With r2SCAN, we obtain for 3C-SiC (F-43m) with Sb on 0.926% of the Si sites (4.5×10²⁰ cm⁻³) (periodic array of neutral dopants, at the undoped r2SCAN lattice, site symmetry -43m) (remark: not checked against measurements) a mean Sb nearest-neighbour bond length of 2.064 Å, a displacement of the Sb atom from its ideal lattice site of 0.00 Å and an average first-shell distance around the replaced atom in the undoped lattice of 1.887 Å.